Calculated properties

Ti2WCu4Al [P21/m] / PBEsol / bulk modulus: 158 GPa
NiRuSi, (001)-oriented slab, approximately 10 Å thick, indexed in the ordered unit cell, with Ir on the outermost Ni sites / PBEsol / computed band gap: 0.00 eV
C<sub>4</sub>Hf<sub>3</sub>Zr [P4/mmm], neutral missing Zr atom (v<sub>Zr</sub>), 32-atom host supercell, chemical potentials taken from the elemental phases / r2SCAN / formation energy: 9.46 eV
PtS<sub>2</sub>SnTe<sub>2</sub> [Pm], substitutional Se on the Te site (Se<sub>Te</sub>) (next to 1 Pt and 2 Sn), x_Se = 12.5% / HSE06+D3 / lattice constant a: 5.869 Å / lattice constant b: 3.804 Å / lattice constant c: 6.518 Å / mean distance from the doped site to its 3 nearest neighbours: 2.618 Å / change in volume per atom: -0.671 %
PtV<sub>7</sub> [Im-3m] / LDA / density of states within about 0.4 eV of the Fermi level: 1.172 states/eV per atom
Sr3SeTe2 [P-3m1] / r2SCAN / hole mass (harmonic mean over directions): 0.431 m_e
NbIrCuAl [F-43m], (110) surface, 4.3 Å film / r2SCAN / surface energy: 2.05 J/m2
Ca<sub>2</sub>GeNb<sub>2</sub>Sn [Cmcm] / SCAN / density of states within about 0.4 eV of the Fermi level: 0.587 states/eV per atom
In<sub>2</sub>PSb [P1], neutral missing In atom (v<sub>In</sub>) (site 2 of 4), 32-atom host supercell, chemical potentials taken from the elemental phases / r2SCAN / formation energy: 2.88 eV
BLa<sub>2</sub>Pd<sub>4</sub>Pt<sub>2</sub> [I4/mmm], substitutional Zn on the Pt site (Zn<sub>Pt</sub>), substituted fraction x = 1/8 / rev-vdW-DF2 / density of states within about 0.4 eV of the Fermi level: 0.358 states/eV per atom
Ag<sub>2</sub>O<sub>6</sub>STe [Cm] / SevenNet-l3i5+D3(BJ) (machine-learned potential) / highest zone-centre vibration of the computed cell: 877.2 cm⁻¹
Ni<sub>3</sub>Si<sub>4</sub>Ti<sub>2</sub>(110) surface [Cmce], 7.0-Å-thick slab / PBEsol / surface energy: 2.09 J/m2
AlGaBi2O8 [Immm] / r2SCAN / shear modulus (Hill average): 91.47 GPa / Young's modulus (Hill average): 235.7 GPa / energy of mixing from GaBiO4 and AlBiO4 in the Cmmm structure: 1.608 meV/atom / Poisson's ratio (Hill average): 0.288 / longitudinal speed of sound in a polycrystal: 6.308 km/s / transverse speed of sound in a polycrystal: 3.439 km/s
Ti3InAl2 [P4/mmm], (110) surface, 8.1 Å film / r2SCAN / mean distance to the nearest neighbour: 2.800 Å / distance between the film's outermost nuclei: 6.609 Å / shortest distance between two atoms: 2.739 Å
Cr<sub>5</sub>MgSe<sub>2</sub>Te<sub>6</sub> [R3m] / r2SCAN (remark: doubtful: the average over energy may be far from the value at the Fermi level itself, and can even change the other way) / density of states within about 0.4 eV of the Fermi level: 0.260 states/eV per atom
L12 Ni<sub>3</sub>Pt, substitutional Fe on the Pt site (Fe<sub>Pt</sub>), substituted fraction x = 1/8 / r2SCAN / substitution energy: -0.02 eV